DFT results

formula, symmetry, theory, remark, theoretical band gap [eV]
triclinic InPO4·H2O, No. 2, HSE06, -, 5.56
triclinic SrZnCrP2O8, No. 2, r²SCAN+U, -, 2.39
tetragonal GaHg2AgSe4, No. 121, HSE06, -, 0.56
orthorhombic Ho4GeSi3, No. 25, r²SCAN, 4f levels left out, 0.00